Computed values

(110) Au3Sn2Sb surface [C2/c, #15], slab thickness = 13.1 Å by DFT (r2SCAN) → WF 4.45 eV